- Ru4Cu3Al7 in P4/mmm, Ga substituting for Al (site 3 of 4), 14.3% Ga: DFT-r2SCAN unit-cell edge length a 3.052 Å, c lattice constant 19.82 Å, ⟨d⟩ from the doped site to its 14 NNs 2.752 Å, ΔV/V (per-atom volumes) 0.232 %
- InZn5Zr6 in Immm, (001)-oriented surface, 13.1 Å film: SevenNet-l3i5 (machine-learned potential) surface energy 1.18 J/m2
- 4H-CGe, neutral vacant Ge site (VGe) (site 1 of 2), 32-atom cell, Ge-rich: DFT-PBEsol ΔEf 6.42 eV
- NOZr4 in I41md, (110)-oriented surface, 8.0 Å film: WC (remark: doubtful: it includes the strain energy of another functional's geometry) surface energy 2.60 J/m2
- ordered In0.875Ga0.125As0.75Sb0.25 in Pm, neutral vacant In site (VIn) (site 2 of 7), 32-atom cell: r²SCAN+D3(BJ) (remark: doubtful: the moment doesn't fit the electron count, so bands are partly filled on this k-mesh) cell spin magnetic moment 0.667 μB, maximum local spin moment 0.064 μB
- B4Mo2Ti3W in Amm2, neutral H interstitial defect (H_i), 30-atom cell, from the pure elements: DFT-PBEsol ΔEf -0.11 eV
- RhRuTiZn in F-43m, (110)-oriented surface, 10.6 Å film: mTASK calculated electronic band gap 0.00 eV
- Sb2VZr6 in P31m, Pb substitutional on Sb (Pb_Sb), 1 in 6: DFT-HSE06 mean density of states in a window of roughly ±0.4 eV centred on EF 0.625 states/eV per atom
- GeS2 in Fdd2, Fe substituting for Ge (site 1 of 2), 1 in 12: DFT-HSE06 calculated widest gap in the density of states around EF 1.428 eV, calculated HOMO-LUMO gap 1.428 eV, cell spin magnetic moment 4 μB, maximum local spin moment 3.775 μB [measured: undoped GeS2 (amorphous, glass): optical gap 3.2 eV (approximate)]
- AsIn2N in P1, neutral vacant In site (VIn) (site 6 of 6), 24-atom cell, from the pure elements: PET-OMat-S+D3(BJ) (machine-learned potential) ΔEf 4.12 eV
- Ti3Cu2 in I4/mmm, (110) surface, 4.3 Å film: DFT (LDA) WF 4.42 eV
- LaMnNSi in P4/nmm, neutral B interstitial defect (B_i), 32-atom cell: PBEsol+DMFT largest long-lived d-shell local moment in the paramagnetic state 1.954 μB, largest instantaneous d-shell moment m_inst 2.603 μB
- HfAg3S4 in P-43m, neutral Ag-on-Hf antisite, 32-atom cell: r²SCAN+SOC mean density of states in a window of roughly ±0.4 eV centred on EF 0.675 states/eV per atom
- AgHfMgZr, thin film exposing the (110) face, about 9 Å thick, with Li for the outermost Ag: DFT-HSE06 WF 3.75 eV
- ZrNbTe4 in C2/m: HSE06+D3(BJ) mean density of states in a window of roughly ±0.2 eV centred on EF 0.438 states/eV per atom
- Al2Cu3 in R-3m, (10-11)-oriented surface, 4.7 Å film: DFT-r2SCAN surface energy 1.48 J/m2